First-principles data

At the r2SCAN+rVV10 level, one CH4 molecule in densified SiO2 glass (solute at rest in its lowest-energy site in one amorphous cell, centred 2.84 Å from the nearest atom of the solute-free host, minimum solute–host separation r(H–O) = 2.25 Å) (remark: the glass is a bond-switching model) shows a largest harmonic wavenumber of the guest species with the host immobilized of 3230 cm-1, a guest harm. vib. freq. (2nd highest, glass fixed) of 3190 cm-1, a 3rd highest harmonic vibrational wavenumber of the guest in the rigid glass of 3160 cm-1, a 4th highest guest harmonic frequency in the frozen-host approximation of 3050 cm-1, a 5th highest guest harmonic frequency in the frozen-host approximation of 1560 cm-1 and a 6th highest guest harmonic frequency in the frozen-host approximation of 1550 cm-1.